Simulation summary

According to GGA-PBE, Hf2MnGa2Si (hafnium manganese gallium silicide) (Pbcm, orthorhombic) has an E_f of -0.38 eV per atom.

According to WC, Ti6VSiC4 (P-6m2, hexagonal) (remark: doubtful: it includes the strain energy of another functional's geometry) has an E_f of -0.74 eV per atom.

According to SevenNet-l3i5 (machine-learned potential), Sr2HfZrO6 (strontium hafnium zirconium oxide) (Pmna, orthorhombic) has an E_f of -3.32 eV per atom.

According to PET-OMAD-S (machine-learned potential), ordered Sn0.25Ge0.75Te (Cm, monoclinic) has an E_f of -0.14 eV per atom.

At the GGA-PBE level, Ba3GeSe4 (Pm-3m, cubic) (remark: doubtful: it includes the strain energy of another functional's geometry) shows an E_f of -1.45 eV per atom.

According to GGA-PBEsol, As2TaNb3Ge4Sb2 (I4mm, tetragonal) has an E_f of -0.42 eV per atom.

At the PET-OMAD-S (machine-learned potential) level, LuAlSn intermetallic (Imma, orthorhombic) shows an E_f of -0.40 eV per atom.

According to r²SCAN, TaVCN (P31m) (remark: doubtful: it includes the strain energy of another functional's geometry) has an E_f of -0.75 eV per atom.

At the GGA-PBE level, CrZrCN (Cm, monoclinic) (remark: doubtful: it includes the strain energy of another functional's geometry) shows an E_f of -0.84 eV per atom.

According to DFT-LDA, MgCdZn2Se4 (P3m1) has an E_f of -0.71 eV per atom.

According to GGA-PBE, Cu2TeSe (P-6m2) has an E_f of -0.02 eV per atom.

According to AM05, ThCoSn4 (Cmcm) (remark: doubtful: it includes the strain energy of another functional's geometry) has an E_f of -0.32 eV per atom.

According to GGA-PBEsol, BaCaZr2O6 (barium calcium zirconium oxide) (Pmm2, orthorhombic) has an E_f of -3.34 eV per atom.

According to PET-OMat-S (machine-learned potential), Ce3Hg intermetallic (I4/mmm, tetragonal) has an E_f of -0.10 eV per atom.

According to GGA-PBEsol, cubic perovskite BaSnO3 (Pmmm initial structure) has an E_f of -2.26 eV per atom.

At the PET-OMat-S (machine-learned potential) level, NbAl5 intermetallic (P6322, hexagonal) shows an E_f of -0.22 eV per atom.

At the GGA-PBE level, HgP2 (mercury phosphide) (P21/c, monoclinic) shows an E_f of 0.04 eV per atom.

At the GGA-PBEsol level, SbBP2 (P3m1, trigonal) shows an E_f of 0.08 eV per atom.

At the GGA-PBE level, Cs2AgInBr3Cl3 (Cmcm, orthorhombic) (remark: doubtful: it includes the strain energy of another functional's geometry) shows an E_f of -1.42 eV per atom.

At the PW91 level, Ti3Pt3GeSi2 (P-6, hexagonal) shows an E_f of -0.89 eV per atom.

According to PET-OMat-S (machine-learned potential), W6PtCo intermetallic (Pm-3, cubic) has an E_f of 0.11 eV per atom.

According to optB88-vdW, Y2TiAlO6 (yttrium titanium aluminum oxide) (P4/mmm, tetragonal) (remark: doubtful: it includes the strain energy of another functional's geometry) has an E_f of -3.42 eV per atom.

According to DFT-LDA, As2STe2 (R3m, rhombohedral) has an E_f of -0.06 eV per atom.

In experiments on SiC (phase not stated), the formation enthalpy is -65.3 kJ/mol (298 K, marked uncertain). According to revPBE, 21R-SiC (R3m, rhombohedral) (remark: doubtful: it includes the strain energy of another functional's geometry) has an E_f of -0.26 eV per atom.

At the GGA-PBE level, Ga7AlN6Sb2 (Pm, monoclinic) (remark: doubtful: it includes the strain energy of another functional's geometry) shows an E_f of -0.18 eV per atom.

At the PET-MAD-S 1.6 (machine-learned potential) level, Al2NP (P3m1) shows an E_f of -0.82 eV per atom.

According to r²SCAN, IrNiSi2 (iridium nickel silicide) (Pmn21, orthorhombic) has an E_f of -0.64 eV per atom.

In experiments on HfSiO4 (hafnon (zircon structure), I41/amd), the formation enthalpy is -2050.6 kJ/mol (298 K, drop solution calorimetry). At the GGA-PBEsol level, HfSiO4 (F-43m, cubic) shows an E_f of -3.10 eV per atom.

According to MACE-MPA-0 (machine-learned potential), SrPbHf2O6 (strontium lead hafnium oxide) (Amm2, orthorhombic) has an E_f of -3.14 eV per atom.

According to DFT-LDA, InAl2B2N5 (R3m, rhombohedral) (remark: doubtful: it includes the strain energy of another functional's geometry) has an E_f of -0.90 eV per atom.

At the GGA-PBE level, CoAu4 intermetallic (P-1, triclinic) (remark: doubtful: it includes the strain energy of another functional's geometry) shows an E_f of 0.16 eV per atom.

According to GGA-PBEsol, Ga2Cd3SnO8 (Cm) has an E_f of -1.39 eV per atom.